DFT results

[r²SCAN] CoSi2 (space group Fm-3m), He trapped at a vacancy of Co, He next to 8 Si and 5 Co: Bader charge of He = -0.12 e, Bader volume of He = 4.1 Å³
[r2SCAN+rVV10] a-In₂O₃, one He atom, at rest in the lowest-energy site of one cell, centered 2.6 Å from the nearest atom of the pristine glass, shortest contact He–O 2.62 Å (remark: a learned potential made the glass): Bader charge of He = -0.03 e, largest displacement of an atom of the glass = 0.04 Å, strain energy of the glass = 0.01 eV
[r²SCAN] RhSi (space group Pnma), interstitial helium atom, lowest-energy site, He coordinated by 4 Si and 5 Rh: Bader charge of He = -0.15 e, Bader volume of He = 3.6 Å³
[r²SCAN] one helium atom introduced into the amorphous Ta₄N₅ structure, in one cell, at the most stable site, with nearby atoms N 2.44, N 2.44, N 2.47, N 2.49, N 2.51, N 2.51, Ta 2.59, Ta 2.71, Ta 2.76, Ta 3.08, Ta 3.18 Å away (remark: a learned potential made the glass): Bader charge of He = -0.05 e, rough partial volume of He = 2.0 Å³, largest displacement of a host atom (one of N) = 0.06 Å
[r²SCAN] TiAlN2 (space group I41/amd), He migration by the interstitial mechanism, at the highest saddle for diffusion along [001], He next to 2 Al and 2 Ti and 3 N: Bader charge of He = -0.13 e, Bader volume of He = 3.3 Å³